According to PET-OMat-S (machine-learned potential), NiPd2Si6 [I4/mmm] has a c11 of 159.4 GPa, a c12 of 103.0 GPa, a c13 of 119.5 GPa, a c33 of 146.3 GPa and a c44 of -2.78 GPa.
At the PET-MAD-S 1.6 (machine-learned potential) level, InNaCl4 [R-3m] shows a c11 of 35.05 GPa, a c12 of 48.17 GPa, a c13 of 26.35 GPa, a c33 of 37.80 GPa and a c44 of 18.68 GPa.
According to GGA-PBEsol, bcc Ru (remark: doubtful: the cell is unstable against strain in DFT) has a c11 of 62.09 GPa, a c12 of 442.9 GPa and a c44 of 194.5 GPa.
According to PET-MAD-S 1.6 (machine-learned potential), Al2Ga3YN6 [P3m1] has a c11 of 308.3 GPa, a c12 of 105.8 GPa, a c13 of 98.88 GPa, a c33 of 344.5 GPa and a c44 of -182.2 GPa.
According to GGA-PBEsol, Ag2SrO2 [I4_1/amd] (remark: doubtful: the cell is unstable against strain in DFT) has a c11 of 92.76 GPa, a c12 of 37.98 GPa, a c13 of 73.98 GPa, a c33 of 222.6 GPa and a c44 of -77.71 GPa.
According to GGA-PBE, NaInO [F-43m] has a c11 of 90.88 GPa, a c12 of 16.42 GPa and a c44 of -19.89 GPa.
According to MACE-MPA-0 (machine-learned potential), AlCu [Pm-3m] has a c11 of 105.9 GPa, a c12 of 118.8 GPa and a c44 of 59.90 GPa.
According to PET-OMat-S (machine-learned potential), MgCoO3 [Pm-3m] has a c11 of 88.36 GPa, a c12 of 132.3 GPa and a c44 of 54.38 GPa.
According to PET-OMAD-S (machine-learned potential), CuTa [Pm-3m] has a c11 of 154.1 GPa, a c12 of 205.9 GPa and a c44 of 61.84 GPa.
According to PET-OMAD-S (machine-learned potential), hcp Ta [P63/mmc] has a c11 of -263.7 GPa, a c12 of 680.1 GPa, a c13 of 174.0 GPa, a c33 of 282.4 GPa and a c44 of -4.44 GPa.
At the SevenNet-0 (machine-learned potential) level, Au2ThGe2 [P4/nmm] (remark: doubtful: it relaxed to a cell whose proportions differ from the given one's by over 8%) shows a c11 of 125.3 GPa, a c12 of 106.3 GPa, a c13 of 107.2 GPa, a c33 of 135.0 GPa and a c44 of -14.89 GPa.
According to PET-MAD-S 1.6 (machine-learned potential), rock-salt TlBr (keeping the TlCl lattice) has a c11 of 72.55 GPa, a c12 of 9.18 GPa and a c44 of -0.99 GPa.